Calculated properties

HSE06 gives CsRb₇As₂I₂ (space group Pm) (remark: doubtful: it includes the strain energy of another functional's geometry) a mixing energy relative to Cs₄AsI and Rb₄AsI in the R-3m structure of 6.159 meV/atom.